Simulation summary

Task: estimate the PBEsol+DMFT result for iron on the cobalt site ($\mathrm{Fe_{Co}}$) in YCo$_2$Si$_2$ (space group I4/mmm, no. 139) (25% Fe).
Answer: largest persistent d-electron local moment in the paramagnet 0.152 Bohr magnetons and highest instantaneous on-site magnetic moment of the d electrons 1.674 Bohr magnetons

Task: estimate the PBEsol+DMFT result for the (11$\bar{2}$0) SrNi$_2$F$_6$ surface (space group P$\bar{3}$1m, no. 162) (10.4 Å film).
Answer: largest persistent d-electron local moment in the paramagnet 1.934 Bohr magnetons and highest instantaneous on-site magnetic moment of the d electrons 1.950 Bohr magnetons

Task: estimate the PBEsol+DMFT result for TiW2NbO8 (space group Pmmm).
Answer: largest persistent d-electron local moment in the paramagnet 0.088 Bohr magnetons and highest instantaneous on-site magnetic moment of the d electrons 1.421 Bohr magnetons

Task: estimate the PBEsol+DMFT result for a neutral vacancy on the silicon sublattice ($\mathrm{V_{Si}}$) (site 2 of 4) in Co$_3$Ni$_3$Si$_4$ (space group Pmm2, no. 25) (30-atom cell).
Answer: largest persistent d-electron local moment in the paramagnet 0.442 Bohr magnetons and highest instantaneous on-site magnetic moment of the d electrons 1.466 Bohr magnetons

Q: What does PBEsol+DMFT give for ruthenium on the lead site ($\mathrm{Ru_{Pb}}$) in rock-salt PbSe (1 in 16)?
A: The largest persistent d-electron local moment in the paramagnet is 0.000 Bohr magnetons and the highest instantaneous on-site magnetic moment of the d electrons is 1.148 Bohr magnetons.

Task: estimate the PBEsol+DMFT result for Sr$_2$CuP$_2$O$_8$ (space group C2/m, no. 12) (remark: not the ground state).
Answer: largest persistent d-electron local moment in the paramagnet 0.853 Bohr magnetons and highest instantaneous on-site magnetic moment of the d electrons 0.935 Bohr magnetons

Q: What does PBEsol+DMFT give for Nb$_2$Ga (space group I4/mmm, no. 139)?
A: The largest persistent d-electron local moment in the paramagnet is 0.161 Bohr magnetons, the highest instantaneous on-site magnetic moment of the d electrons is 1.740 Bohr magnetons and the m*/m$_{band}$ is 1.118.

Q: What does PBEsol+DMFT give for Ba2VS4 (space group I4/mmm)?
A: The largest persistent d-electron local moment in the paramagnet is 0.821 Bohr magnetons, the highest instantaneous on-site magnetic moment of the d electrons is 1.905 Bohr magnetons and the m*/m$_{band}$ is 1.728.